DFT results

compound; space group; theory; Voigt–Reuss–Hill shear modulus [GPa]; Young's modulus (Voigt–Reuss–Hill average) [GPa]; Voigt-Reuss-Hill Poisson ratio ν_VRH; longitudinal sound speed in the polycrystalline material [km s⁻¹]; aggregate shear-wave velocity VS [km s⁻¹]; elastic-constant Debye temperature TD [K]
AlAuTi; Cmcm, #63; SevenNet-0 (machine-learned potential); 34.10; 94.84; 0.391; 4.556; 1.931; 255.6